DFT results

monoclinic TaSi3C4 (Cm) | DFT-r2SCAN | mean distance from the Ta site to its 2 nearest neighbours: 2.396 Å